Computed values

| formula | symmetry | theory | result |
|---|---|---|---|
| AlSeBr | Pmn21, #31 | r2SCAN+D4 | formation enthalpy -1.14 eV atom⁻¹ |
| PtAlSi | Pnma, #62 | DFT-PBE | crystallographic density Dx 8.32 g/cc; decomposition energy (negative if stable) -31 meV atom⁻¹; cohesive energy of the solid 5.24 eV atom⁻¹; total density of states (TDOS) at EF 0.29 per eV per atom |